crystal	symmetry	functional	bulk over shear modulus	longitudinal sound speed [km/s]	transverse sound speed [km/s]	mean sound speed [km/s]	Debye temperature [K]	minimum lattice thermal conductivity [W/(m K)]
CoFeF4	P2_1/c	r²SCAN+U	3.30	6.00	2.79	3.14	409	1.2